Calculated properties

When C3H5NTe2 (P-1) (at 4 GPa) is calculated with rVV10, the CBM effective mass is 0.90 m₀.
We ran DFT (r2SCAN) on Mg3V2Se8 (R-3m) (remark: doubtful) and found that its CBM effective mass is 1.05 m₀.
We ran DFT (LDA) on C38H22 (P21/c) (remark: doubtful: the k-points may have missed a band edge, or a crossing of bands) and found that its CBM effective mass is 3.63 m₀.
We ran TASK on B6NP5 (Pmm2) ((001)-plane biaxial strain: +1.5%) and found that its CBM effective mass is 0.33 m₀.